PBEsol run on HfNBr, Se-for-Br substitution (Se(Br)) in a sheet, 1 of 8 replaced (remark: doubtful) finished: vacuum work function = 5.93 eV
revPBE+D3(BJ) run on ordered Cd0.5Hg0.5S0.5Se0.5 (space group No. 160) finished: enthalpy of formation = -0.38 eV/atom
MACE-MPA-0 (machine-learned potential) run on Ta2O5 (tantalum oxide) (space group No. 55), As-for-O substitution (As(O)) (site 1 of 3), 1 of 20 replaced finished: ΔE_sub = 5.48 eV
PBE+D3(BJ) run on zinc-blende MgSe(110) surface (space group No. 216), film 10.5 angstroms in thickness finished: computed band gap Eg = 2.70 eV [experiment: bulk MgSe (zinc blende, F-43m): band gap = 4.05 eV (300 K)]
PBE run on ZrTiNbN3 (zirconium titanium niobium nitride) (space group No. 44) finished: enthalpy of formation = -1.48 eV/atom
r2SCAN run on NbMoS3Se (space group P3m1), P substituting for S (site 1 of 3), 1 in 12 (remark: doubtful: the cells may differ in a second way, such as a distortion that only some of them made, so their differences needn't come from the stated change) finished: mean density of states in a window of roughly ±0.4 eV centred on EF = 0.407 states/eV per atom
LDA run on CaF2 (space group Fm-3m), neutral Ca interstitial, 24-atom cell, F-rich finished: defect formation energy = 16.81 eV
AM05 run on Li2ZrTeO6 (space group R3), Nb substituting for Te, 1 in 4 finished: total magnetic moment per cell = 0.996 μB, maximum atom-resolved spin moment = 0.137 μB
PBE+D3(BJ) run on MgI2O6 (space group P3) finished: computed widest gap in the density of states around EF = 3.291 eV, computed E_LUMO − E_HOMO = 3.291 eV
r2SCAN run on Pb3CdSn2Se6 (lead cadmium tin selenide) (space group No. 65) (remark: doubtful: it includes the strain energy of another functional's geometry) finished: enthalpy of formation = -0.58 eV/atom
PBE run on As2S3, neutral As vacancy (V(As)) (site 3 of 4) in a sheet, supercell of 20 atoms, under sulfur-rich conditions (remark: doubtful: it includes the strain energy of another functional's geometry) finished: defect formation energy = 1.03 eV
PET-OMat-S+D3(BJ) (machine-learned potential) run on ordered HgTe0.5Se0.5 (space group No. 115) finished: frequency of the highest optical mode at Γ in the computed cell = 157.5 1/cm, mixing enthalpy with respect to F-43m HgSe and F-43m HgTe = 6.137 meV atom⁻¹
vdW-DF run on TaWS4 (tantalum tungsten sulfide) (space group No. 187) finished: mean density of states in a window of roughly ±0.4 eV centred on EF = 0.335 states/eV per atom
PET-MAD-S 1.6+D3(BJ) (machine-learned potential) run on 1T-SnSe2 (space group P-3m1), sheet, 4 layers finished: energy of cleavage = 0.31 J/m2
PBE+D3(BJ) run on ordered W0.5Mo0.5Se2 (space group No. 164), neutral W vacancy (V(W)), 36-atom simulation cell (remark: doubtful) finished: total magnetic moment per cell = 0.468 μB, maximum atom-resolved spin moment = 0.032 μB
LDA (VWN) run on WGeSi (space group No. 107) finished: mean density of states in a window of roughly ±0.4 eV centred on EF = 0.200 states/eV per atom
r2SCAN run on ordered Hg0.25Cd0.75S0.75Se0.25 (space group No. 156), neutral S-on-Hg antisite (S(Hg)), 32-atom simulation cell finished: average displacement of first-nearest-neighbor atoms away from the defect site = 0.133 Å, largest displacement magnitude among host-lattice atoms = 1.660 Å
SevenNet-l3i5 (machine-learned potential) run on CdZn2Te3 (cadmium zinc telluride) (space group No. 186), Cu-for-Zn substitution (Cu(Zn)) (site 1 of 2), 1 of 12 replaced finished: ΔE_sub = 0.97 eV
PBEsol run on InTe (space group Fm-3m), neutral In vacancy, 32-atom cell finished: mean density of states in a window of roughly ±0.4 eV centred on EF = 0.409 states/eV per atom
PET-MAD-S 1.6 (machine-learned potential) run on GeSb2SeTe3, Cl-for-Se substitution (Cl(Se)) in a sheet, 1 of 4 replaced finished: ΔE_sub = -0.86 eV
PBEsol run on TiTaSi4 (titanium tantalum silicide) (space group No. 11), Bi-for-Si substitution (Bi(Si)) (site 2 of 4), x_Bi = 12.5% finished: mean density of states in a window of roughly ±0.4 eV centred on EF = 0.473 states/eV per atom
PBE run on HfNbCN (space group No. 160), neutral B interstitial (B(i)), 28-atom simulation cell finished: mean density of states in a window of roughly ±0.4 eV centred on EF = 0.317 states/eV per atom
LDA run on 4Hb-TaSe2 (space group No. 194), two-dimensional crystal, layer number N = 1 finished: vacuum work function = 5.00 eV
PBE+D3(BJ) run on ZrTe2 (zirconium telluride) (space group No. 164), at a (0001) biaxial strain of -0.75% finished: mean density of states in a window of roughly ±0.4 eV centred on EF = 0.363 states/eV per atom
r2SCAN run on VTaC2 (space group R-3m), (11-20) surface, 4.6 Å film finished: mean density of states in a window of roughly ±0.2 eV centred on EF = 0.552 states/eV per atom
LDA run on Si2CGe (space group No. 186), neutral Si-on-C antisite (Si(C)), 32-site supercell, all Δμ = 0 relative to the elemental phases finished: defect formation energy = -0.26 eV
PBE+D3(BJ) run on In2GaSb2As(010) surface (space group No. 8), film 6.7 angstroms in thickness finished: computed band gap Eg = 0.41 eV
PBE run on ordered InP0.25As0.75 (space group No. 25), S-for-As substitution (S(As)) (site 2 of 2), 16.7% S doping, +3.6% biaxial strain in the (001) plane finished: computed E_LUMO − E_HOMO = 0.000 eV
PW91 run on C40 VSi2 (space group P6422), (0001) surface, 8.5 Å film (remark: doubtful: it includes the strain energy of another functional's geometry) finished: surface energy per unit area = 2.08 J/m2
PBEsol run on Sc6B2TlSn (space group No. 225) finished: density ρ = 5.184 g/cm³, mean nearest-neighbour distance = 2.500 Å, lattice constant a = 9.234 Å, average distance d_avg from Sn to the 12 nearest atoms = 3.265 Å, average distance d_avg from Tl to the 12 nearest atoms = 3.265 Å
r2SCAN run on Y2ZnS4 (yttrium zinc sulfide) (space group No. 227), neutral S vacancy (V(S)), 28-site supercell, all Δμ = 0 relative to the elemental phases finished: defect formation energy = 4.31 eV
PBEsol run on Al3InAs2Sb2 (space group Fmm2) finished: average distance d_avg from Al to the 4 nearest atoms = 2.567 Å